We ran BEEF-vdW on rev-vdW-DF2 geometries on an ordered monolayer of the sulfonic acid C18H38O3S (R-SO3H → RSO3* + H*, R = octadecyl, H* on a surface anion) on bare (001)-oriented monoclinic HfO$_2$ surface (remark: this kind of calculation missed its lab check; at one density or more, includes a rearrangement of the surface) and found that its energetically most favourable coverage on a per-molecule basis, of 2.53 and 3.79 is 2.53 molecules/nm².